Simulation summary

| crystal | space group | case | method | remark | result |
|---|---|---|---|---|---|
| 4H-carborundum | - | Sc at the Si position adjacent to a Si monovacancy, on a hexagonal Si lattice site and a quasi-cubic Si lattice site, respectively, total spin moment 3 μB in the -2 charge state and 2 μB in the -3 charge state | HISS | the same atoms are lower as another defect; the spin is unsure; the pair isn't bound at some charges; such values missed their lab check | emission width at 0 K (hole capture at charge -3) 0.34 eV |
| wurtzite aluminium nitride | P63mc | B at the Al position adjacent to an interstitial H atom, spin magnetic moments of 1 and 0 μB in charge states 0 and -1, respectively, metastable in charge state 0 | DD-r2SCAN | one charge is never the lowest (negative U); such values missed their lab check | emission width at 0 K (electron capture at charge 0) 0.61 eV; emission width at 0 K (hole capture at charge -1) 0.60 eV |
| diamond cubic elemental silicon | Fd-3m | substitutional B adjacent to substitutional S, total magnetization (μB): 0 for q = +1, 1 for q = 0 | HSE | such values missed their lab check | emission width at 0 K (electron capture at charge +1) 0.07 eV; emission width at 0 K (hole capture at charge 0) 0.09 eV |